Simulation summary

We ran HSE06 on Rb2Hg3Sn2S8 (P21/c) and found that its calculated min. direct gap is 2.74 eV.
We ran r2SCAN on GaInPt2 (P21/m, monoclinic) and found that its density ρ is 13.04 g/cm^3, its ΔE vs. competing phases is -16 meV/atom, its cohesive energy is 4.83 eV atom⁻¹ and its N(EF) is 0.24 per eV per atom.
We ran r2SCAN on the (110) surface of AgMg2 (I4/mmm, tetragonal) and found that its WF is 4.05 eV.
When Ruddlesden–Popper Ba3O7Sn2 is calculated with r2SCANh, of the electrons alone, at long wavelengths, the linear birefringence is 0.013 and the index of refraction (n) is 1.981.
We ran r2SCAN+U on GaRh2V3O12 (P-1) and found that its average volume per atom is 12.9 Å3/atom.
When AlCuMg2Se4 (I-4, tetragonal) is calculated with r2SCAN, the average volume per atom is 23.9 Å3/atom.
We ran r2SCAN+U on CoMgO2 (P21/m, monoclinic) and found that its calculated min. direct gap is 2.99 eV.
When the (11-20) surface of Lu2Pd3Ga (P-3m1) is calculated with r2SCAN, the WF is 3.69 eV.
We ran r2SCAN on the (100) surface of Al2Ca3P4 (C2/c, monoclinic) and found that its surface energy σ is 0.77 J m⁻².
We ran r2SCAN on Zr6N5 (C2/m) and found that its ΔEf is -1.80 eV atom⁻¹.
We ran r2SCAN on O20Sn9Ti (C2/m, monoclinic) and found that its r2SCAN Boltzmann-transport lattice thermal conductivity κl along the best-conducting direction at 300 K is 28.06 W m⁻¹ K⁻¹.
When murdochite-type MnNi6O8 is calculated with r2SCAN+U, the min ω_opt(Γ) is 155 cm-1.